At the DFT (r2SCAN) level, strontium platinum aluminum phosphide (Sr2Pt7AlP3) (space group I-4m2) shows a formation energy from the elements of -0.97 eV per atom.

When KO3 (I4/mcm) is measured, the formation enthalpy is -261 kJ/mol (tetragonal). According to DFT (r2SCAN), potassium ozonide (space group I4/mcm) has a formation energy from the elements of -0.67 eV per atom.

According to r²SCAN+rVV10, sodium gold protactinium telluride (NaAuPaTe3) (space group P21/m) has a formation energy from the elements of -0.83 eV per atom.

According to DFT (r2SCAN), Nb2V4C3S3 (space group C2/c) has a formation energy from the elements of -0.87 eV per atom.

According to DFT (r2SCAN), intermetallic Ca3AgGa2 (space group Cmmm) has a formation energy from the elements of -0.41 eV per atom.

At the r²SCAN+rVV10 level, tin thiohypodiphosphate (space group R-3) shows a formation energy from the elements of -0.36 eV per atom.

At the DFT (r2SCAN) level, intermetallic Ba2NiRuGa6 (space group R-3m) shows a formation energy from the elements of -0.47 eV per atom.

At the DFT (r2SCAN) level, Sc3Rh2Pt (space group P4/mmm) shows a formation energy from the elements of -1.14 eV per atom.

According to DFT (r2SCAN), lanthanum manganese germanide (LaMn4Ge6) (space group Cm) has a formation energy from the elements of -0.16 eV per atom.

According to r²SCAN+rVV10, AgAuSbTe3 (space group P21/m) has a formation energy from the elements of -0.06 eV per atom.

At the r²SCAN+rVV10 level, potassium silver bromide (K2AgBr3) (space group Pnma) shows a formation energy from the elements of -1.46 eV per atom.

According to DFT (r2SCAN), intermetallic Mg6CuIn3 (space group P21/m) has a formation energy from the elements of -0.04 eV per atom.

When Pb3(PO4)2 (C2/c) is measured, the formation enthalpy is -2594 kJ/mol (298.15 K). At the r²SCAN+rVV10 level, monoclinic lead phosphate (space group C2/c) shows a formation energy from the elements of -2.11 eV per atom.

At the DFT (r2SCAN) level, rubidium lanthanum rhenium nitride (Rb2LaReN4) (space group I-4) shows a formation energy from the elements of -0.75 eV per atom.

At the DFT (r2SCAN) level, strontium indium rhodium oxide (Sr2InRhO5) (space group Cmc21) shows a formation energy from the elements of -2.09 eV per atom.

According to r²SCAN+rVV10, C18H24N10O12Zn (space group P-1) has a formation energy from the elements of -0.47 eV per atom.